HSE06 predicts that an N dangling bond (backed by two Si) near the interface of Si₄O₅N₂ on Si(001) (4.5 Å into the amorphous Si4O5N2 from interface 2, Fermi level at the VBM of Si, against H2 molecules) (remark: one site in one model; not checked against measurements) has an E_form(q = 0) with respect to the H-passivated site of 2.76 eV and an E_form(q = -1) with respect to the H-passivated site of 2.42 eV.
PBEsol predicts that decohesion at a (0001) layer of silver atoms substituting for cobalt in cobalt (P6₃/mmc) (4.78 Ag per nm² or 1 per 4 primitive cells of the plane, neutral cell, cut between atomic planes 1.98 Å apart) has a largest site magnetic moment with the two halves pulled rigidly apart by 2.2 Å of 1.76 Bohr magnetons and a max. atomic magnetic moment (rigid cleavage, fully separated) of 1.76 Bohr magnetons.